crystal	case	functional	remark	result
non-crystalline HfO<sub>2</sub>	reaction Hf-O + HCl → Hf-Cl + H-O of one molecule with one Hf-O bond, at one 1.92 Å bond picked for a low transition state and for a low product, with the attacked Hf bonded to 7 O, and the leaving O to 2 Hf at an angle of 113° to the bond, in the product	r2SCAN+rVV10	a learned potential made the glass; other bonds change too; the molecule falls apart with no barrier; the attacked bond doesn't fully break	separation between the Hf under attack and the departing O 2.07 angstrom; distance between the attacked Hf and the Cl of the molecule 2.71 angstrom; distance of the transferred hydrogen atom from the molecule's chlorine atom 2.02 angstrom; separation between the departing oxygen and the hydrogen being transferred 0.97 angstrom
amorphous carbon-doped silicon oxide (SiCOH) with a methyl/Si molar ratio of two thirds (represented by Si<sub>27</sub>C<sub>18</sub>O<sub>45</sub>H<sub>54</sub>)	one NH3 molecule, at the bottleneck in one periodic cell, closest contact 2.12 Å between H of the gas and H of the glass, opening centred 2.18 Å from the nearest atom of the undisturbed structure	transition-state theory on r2SCAN+rVV10	not checked against measurements; the glass is a bond-switching model; uncertain by an order of magnitude or more; a real film may be far more permeable	log10 P at 25 °C for that cell (dilute-gas permeability P in mol/(m·s·Pa)) -12.4; log10 P at 200 °C for that cell (dilute-gas permeability P in mol/(m·s·Pa)) -13.1; log10 P at 400 °C for that cell (dilute-gas permeability P in mol/(m·s·Pa)) -13.4
amorphous InZnO_x (In/Zn = 1/3)	O atom (bonded to 4 Zn; to 1 In and 3 Zn without the defect; 3.52 Å from the defect) at an O vacancy (charge +2; the missing O was bonded to 2 In and 2 Zn; nearest metals In at 2.1 Å, Zn at 2.6 Å, Zn at 2.6 Å, In at 2.7 Å and Zn at 3.2 Å)	HSE06 on r2SCAN geometries	such values missed their lab check; a learned potential made the glass; includes a lasting rearrangement of the glass	¹⁷O NMR quadrupolar coupling parameter C_Q -2.55 MHz
Ca-doped wurtzite Zn<sub>0.67</sub>Mg<sub>0.33</sub>O with Ca on 4.17% of cation sites	fully relaxed, single Zn<sub>30</sub>Mg<sub>16</sub>Ca<sub>2</sub>O<sub>48</sub> SQS	DFT-LDA	the same calculation in HSE06 missed its lab check	calculated bandgap energy (counting any defect levels) 1.7 eV
reaction Ir(MeCp)(chd)* + O* → Ir(cyclo[C(CH2)CHCHCHCH])(chd)* + OH* on Ir(111)	chd: 1,3-cyclohexadiene	rev-vdW-DF2	-	stretched C-H bond length in the TS geometry (bond breaking) 1.32 angstrom; H···O distance in the TS geometry (bond making) 1.26 angstrom; magnitude of the imaginary frequency at the transition state in the rigid-slab approximation 1001 cm-1; Q<sub>ads</sub>^TS (Bader, net) -0.52 e; change in forward activation energy on including zero-point energy -0.11 eV
gas-phase silylation SiH2Cl2 + SiH2Cl2 → SiH2ClSiHCl2 + HCl	-	transition-state theory with Eckart tunneling on r2SCAN-D4//ωB97X-D3(BJ)	not checked against measurements	log10 k<sub>HPL</sub> at 100 °C (k in cm³/molecule/s) -44.9; log10 k<sub>HPL</sub> at 200 °C (k in cm³/molecule/s) -38.4; log10 k<sub>HPL</sub> at 300 °C (k in cm³/molecule/s) -34.2; log10 k<sub>HPL</sub> at 400 °C (k in cm³/molecule/s) -31.1
reduced-density amorphous InGaZnO<sub>4</sub> (ρ = 5.24 g cm⁻³)	In atom (bonded to 5 O; 3.52 Å from the defect) at an O vacancy (charge +2; the missing O was bonded to 1 In, 1 Ga and 1 Zn; nearest metals In at 2.2 Å, Zn at 2.7 Å, Ga at 2.8 Å, Zn at 3.0 Å and Zn at 3.2 Å)	LAK on r2SCAN geometries	such values missed their lab check, which had only other elements; a learned potential made the glass; the sign means little, as η is near 1	C_Q (e²qQ/h) of ¹¹⁵In 147 MHz
lone F atom on a substrate-free monolayer of hexagonal BN with one vacant B site	in the landing configuration	r2SCAN+rVV10	-	size of the largest atomic moment that opposes the main one (in its PAW sphere) 0.61 μB; size of the largest atomic moment (in its PAW sphere) 0.61 μB
O atom transfer from adsorbed MoOCl to the Si-terminated (112) surface of tetragonal MoSi<sub>2</sub>, leaving MoCl*	-	rev-vdW-DF2	-	stretched Mo-O bond length in the TS geometry (bond breaking) 2.26 angstrom; magnitude of the imaginary frequency at the transition state in the rigid-slab approximation 103 cm-1; Q<sub>ads</sub>^TS (Bader, net) -1.22 e; change in forward activation energy on including zero-point energy -0.03 eV
step HI(ad) + O(ad) → OH(ad) + I(ad) on the Ni termination of δ-Ni<sub>2</sub>Si(100) in the b < a < c cell setting	-	harmonic transition-state theory on rev-vdW-DF2	this method missed its lab check on barriers	200 °C forward rate constant per site at unit coverages, log10(k/s⁻¹) 11.8; 300 °C forward rate constant per site at unit coverages, log10(k/s⁻¹) 11.8; 400 °C forward rate constant per site at unit coverages, log10(k/s⁻¹) 11.9; log10(k<sub>rev</sub>/s⁻¹) at 300 °C, per site at unit coverages -0.5
gas-phase ion-pair formation e⁻ + dmp → CH2NMe2⁻ + C2H4⁺ + e⁻	parent molecule: 3-dimethylaminopropyl radical	ωB97M-V//ωB97X-D3(BJ)	not checked against measurements	E<sub>th</sub> (thermochemical, 0 K) 11.16 eV
a-InGaZnO (In:Ga:Zn = 1:4:1)	O atom (bonded to 2 In and 1 Ga; to 2 In, 1 Ga and 1 Zn without the defect; 3.50 Å from the defect) at interstitial H (charge -1; as a hydroxyl; nearest metals Ga at 2.4 Å, Ga at 2.5 Å, In at 2.6 Å, Ga at 2.7 Å and In at 2.9 Å)	HSE06 on r2SCAN geometries	such values missed their lab check; a learned potential made the glass; metals trap two of the electrons, and in HSE06 such forms are almost never as stable as charge +1; includes a lasting rearrangement of the glass	¹⁷O NMR quadrupolar coupling parameter C_Q 6.33 MHz
wurtzite GaN with Mg on 16.7% of the cation sites and Ti on 16.7% of the cation sites	stress-free, one quasi-random Ga32Mg8Ti8N48 cell	r2SCAN+rVV10	not checked against measurements	k<sub>t</sub>^2 4.0 %
a-InGaZnO (In:Ga:Zn = 3:1:1)	In atom (bonded to 5 O at 2.07 to 2.27 Å), defect-free, melt-quenched sample 2	r2SCAN with semicore states	such values missed their lab check, which had only other elements; a learned potential made the glass	C_Q (e²qQ/h) of ¹¹⁵In 331 MHz
polar tetragonal (P4mm) BaTiO<sub>3</sub>(001) slab between the (001) faces of two short-circuited rhodium electrodes	16 cation planes thick, ending in TiO2 below and BaO above, fcc Rh strained to fit the film, abrupt single-domain model, polarized toward the top interface, at the interface that the polarization points toward	r2SCAN+rVV10	not checked against measurements	interface distance d from the film's terminal cations to the electrode's first atomic layer 3.11 angstrom; buckling of the first electrode layer 0.07 angstrom; Q<sub>Bader</sub>/A of the electrode's nearer half -1.45 e/nm²; mean Bader charge on the outermost oxygen atoms of the film -1.23 e; max. height of film O above the film's terminating cation layer -0.16 angstrom
gaseous InMe3(NH3)	name: amminetrimethylindium	B2GP-PLYP-D3(BJ)//ωB97X-D3(BJ)	not checked against measurements; the ion is at best metastable; a dipole-bound anion wouldn't show in this basis	AEA (anion consists of loosely bound fragments) -0.25 eV